Q: What does r2SCAN+rVV10 give for La2HgI6 in P-31m?
A: The EFG tensor eigenvalue Vzz for La is -1.70 ×10²¹ V/m², the η of the EFG at La is 0.00, the La quadrupolar coupling constant CQ (absolute value) is 8.48 MHz, the highest La NQR frequency is 1.82 MHz, the EFG tensor eigenvalue Vzz for I is -9.71 ×10²¹ V/m² and the η of the EFG at I is 0.16.

Q: What does DFT (r2SCAN) give for Ca4PtCu3 in Pmm2?
A: The stiffness coefficient c11 is 66.3 GPa, the stiffness coefficient c12 is 34.0 GPa, the stiffness coefficient c13 is 30.8 GPa, the stiffness coefficient c22 is 78.5 GPa, the stiffness coefficient c23 is 34.8 GPa and the stiffness coefficient c33 is 70.5 GPa.

Q: What does r2SCAN+U give for Cu3ZnFe4O12 in Im-3?
A: The O quadrupolar coupling constant CQ (absolute value) is 6.12 MHz and the highest O NQR frequency is 1.79 MHz.

Task: estimate the DFT (r2SCAN) result for K2UO2Se2 in C2/m.
Answer: ΔEf -2.25 eV per atom

Q: What does DFT (r2SCAN) give for La4RhSn in C2/c?
A: The spectral width of the indefinite-permittivity range is 0.00 eV and the mean imaginary part of the interband dielectric function from 800 to 2500 nm is 37.

Q: What does DFT (r2SCAN) give for AcCuSbH in P3m1?
A: The ΔEf is -0.87 eV per atom.

Task: estimate the r2SCAN+U result for SrCmVO4 in Aem2.
Answer: valence band edge splitting ΔEv between spin channels 1.73 eV and absolute difference between majority- and minority-spin CBM energies 0.56 eV

Q: What does DFT (r2SCAN) give for La3CuAl3Ge2 in P-62m?
A: The real part of the dielectric function at 633 nm is 4.5 and the absorptive part ε2 of the complex permittivity for 633 nm light is 30.